{"formula": "Zn6Ru2CdCa3", "sg": "#160", "xc": "vdW-DF-cx", "DOS within ~0.4 eV of EF [states/eV per atom]": 0.440}